DFT results

* SnPtS$_2$Te$_2$ in P3m1, chlorine-for-sulfur substitution (Cl$_\text{S}$) (site 1 of 2), 1 in 8: vdW-DF3-opt1 (remark: doubtful: it includes the strain energy of another functional's geometry) substitutional energy -0.58 eV
* beta-MgMoO4 in C2/m, Na substituting for Mg (site 1 of 2), 1 in 8: HSE (remark: doubtful: it includes the strain energy of another functional's geometry) substitutional energy 4.77 eV
* Mg6CuZn in I4/mmm, (100) surface, 8.8 Å film: HSE (remark: doubtful: it includes the strain energy of another functional's geometry) surface energy 0.78 J/m^2
* VZrS$_2$Se$_2$ in P-3m1, arsenic-for-selenium substitution (As$_\text{Se}$), 12.5% As: r2SCAN+D3(BJ) lattice parameter a 3.547 Å, c-axis lattice parameter 11.80 Å, average nearest-neighbor distance at the 3-coordinate dopant site 2.502 Å, change in cell volume per atom -0.836 %
* SrGe$_2$ (strontium digermanide) in R-3m, neutral missing germanium atom (v$_\text{Ge}$) (site 1 of 2), 24-atom cell, Ge-rich: GGA-PBEsol (remark: doubtful) energy of formation 1.96 eV
* MgScNO in P4/mmm, Cd substituting for Sc, 1 in 8: SCAN (remark: doubtful: it includes the strain energy of another functional's geometry) substitutional energy 6.75 eV
* CuMoO4-III in P-1, H substituting for O (next to 1 Cu and 2 Mo), 6.25% H: r²SCAN (remark: not the ground state) calculated widest DOS gap near the Fermi level E$_F$ 0.531 eV, calculated energy gap between occupied and unoccupied states 0.000 eV
* Ti$_2$Co$_7$, slab model of the (001) surface, about 12 Å thick, with Cu for the outermost Co: r²SCAN (remark: doubtful) net magnetization 0.72 μB per atom
* Ti2Pt2GeSi in R3m, neutral Ge vacancy (site 2 of 2), 48-atom cell, from the pure elements: vdW-DF-cx (remark: doubtful: it includes the strain energy of another functional's geometry) energy of formation 4.16 eV
* As$_2$PTe$_3$ in Cm: r2SCAN+D3(BJ) average distance from As to its 3 nearest neighbors 2.708 Å, average distance from P to its 3 nearest neighbors 2.622 Å
* Sr$_3$Pd$_4$Sb$_4$ in Immm: HISS density of states within about 0.4 eV of the Fermi energy 0.370 states/eV per atom
* La$_3$ScPd$_{12}$ in P4/mmm, neutral lanthanum self-interstitial (La$_\text{i}$), 32-atom cell: r²SCAN greatest distance moved by any host atom 2.237 Å
* stannite Cu2ZnSiTe4 in I-42m, Co substituting for Zn, 1 in 4: GGA-PBEsol substitutional energy 1.36 eV
* SrAg$_2$GaSn in Imm2, (0 1 0) surface plane, 9.0 Å film: r²SCAN mean NN distance 2.777 Å, separation of the film's two opposite outermost atomic planes 7.076 Å, minimum nearest-neighbour distance 2.545 Å
* Sn$_2$PtS$_3$Se$_3$ in P3m1, germanium-for-tin substitution (Ge$_\text{Sn}$) (site 2 of 2), 1 in 8: r2SCAN+rVV10 calculated energy gap between occupied and unoccupied states 0.182 eV
* Ti$_2$PtAl$_3$ in P6$_3$/mmc: EAM (force field) (remark: doubtful: it relaxed to a cell whose proportions differ from the given one's by over 8%) modulus of rigidity (Hill average) 21.31 GPa, Young's modulus (Voigt–Reuss–Hill average) 59.64 GPa, C$_{11}$ 130.0 GPa, C$_{12}$ 78.87 GPa, C$_{13}$ 85.36 GPa, C$_{33}$ 132.4 GPa
* PtN$_2$ (platinum dinitride) in Pa-3, manganese-for-platinum substitution (Mn$_\text{Pt}$), 1 in 16: r2SCAN0 calculated widest DOS gap near the Fermi level E$_F$ 1.912 eV, calculated energy gap between occupied and unoccupied states 1.912 eV, total magnetization of the cell 3 μ_B, largest atomic spin magnetic moment 3.363 μ_B
* HfZr2TiSi8 in Amm2: rev-vdW-DF2 density of states within about 0.4 eV of the Fermi energy 0.281 states/eV per atom
* Au5Sn in R32, Na substituting for Sn, 1 in 4: GGA-PBEsol (remark: doubtful) substitutional energy -0.06 eV
* Y$_2$FeIrGa$_4$ in Amm2, neutral iridium-on-yttrium antisite (Ir$_\text{Y}$) (next to 2 Fe, 10 Ga, 3 Ir and 2 Y), 32-atom cell, from the pure elements: r2SCAN+rVV10 (remark: not the ground state; doubtful: it includes the strain energy of another functional's geometry) energy of formation 3.09 eV
* Zr8N2O in C2/m, (010) surface, 7.6 Å film: HSE (remark: doubtful: it includes the strain energy of another functional's geometry) surface energy 2.19 J/m^2
* Mg$_2$Sc$_2$Ag$_3$ in R-3m: r²SCAN ΔH$_f$ -0.17 eV atom⁻¹
* Mg$_2$Pt$_3$Si in R-3m, lead-for-magnesium substitution (Pb$_\text{Mg}$), 1 in 8: HSE density of states within about 0.4 eV of the Fermi energy 0.255 states/eV per atom
* HfZrMoZn in P4mm, niobium-for-zirconium substitution (Nb$_\text{Zr}$), 1 in 8: HSE (remark: doubtful: it includes the strain energy of another functional's geometry) substitutional energy 0.12 eV